{"compound": "orthorhombic ordered Fr4Hf0.5Zr0.5Te4", "space_group": "No. 38", "method": "PBEsol", "mixing enthalpy with respect to I-42m Fr4HfTe4 and I-42m Fr4ZrTe4 [meV atom⁻¹]": 0.021}